Compound & System & Functional & Remark & c-axis lattice strain upon cell relaxation [%] & Eigenstrain perpendicular to the c axis [%] & Linear lattice strain per unit dopant concentration [Å³] & Calculated strain-induced band-gap shift (dopant lattice strain only) [eV] \\
\hline
antimony-doped P6₃mc ZnO with 1.39% substitution on the zinc sublattice (5.9×10²⁰ dopant atoms/cm³) & neutral dopants in a periodic supercell, lattice constants fixed at the undoped r2SCAN values, 3m site symmetry & DFT-r2SCAN & not checked against measurements; another form is close in energy, and other methods may prefer it & 0.519 & 0.139 & 4.52 & -0.017 \\